Calculated properties

Task: estimate the r²SCAN+rVV10 result for the band of the umbrella of CH3 bonded to C (mixed with the bend of CH bonded to two C and O; 5 modes per cell) at the reacting site after the step O-SiMe3* + [AlMe2(OiPr)]2 → O-Al2Me3(OiPr)2* + SiMe4 (earlier: SiMe3(NMe2) binds at O-H and loses NMe2 as HNMe2) on α-cristobalite SiO2(101) with 4.9 single silanols per nm² (1.6 nm² cell) (remark: the product may have lower forms).
Answer: contribution of the assigned motion to the band 71 %